{"compound": "a-Si₃N₄ surface bearing 4.3 NH₂ groups and 4.3 NH groups per nm²", "system": "(cyclopentadienyl)tris(dimethylamido)hafnium adsorbed on a full inhibitor layer of hexafluoroacetylacetone (enol) (bound by Hhfac + NH2* → C5HO2F6* + NH3; 1.7 per nm²), less one molecule per cell,, surface cell area 1.16 nm²", "method": "r2SCAN+rVV10", "remark": "not checked against measurements; one patch of a glass that a learned potential made; the slab has a lower form", "ΔE_ads for the molecularly adsorbed state (negative = stable) [eV]": -1.16}